Computed values

crystal, space group, functional, result
dicalcium silicate, No. 14, HSE06, calculated least direct gap 6.51 eV; calculated band gap with spin-orbit coupling 6.51 eV
UH8C14O6, No. 12, HSE06, calculated least direct gap 2.94 eV; calculated band gap with spin-orbit coupling 2.68 eV; calculated least direct gap with spin-orbit coupling 2.75 eV
Li3FeIrO5, P-1, HSE06, calculated least direct gap 1.61 eV; calculated band gap with spin-orbit coupling 1.56 eV
BFKO4P, No. 9, HSE06, calculated least direct gap 8.24 eV; calculated band gap with spin-orbit coupling 8.23 eV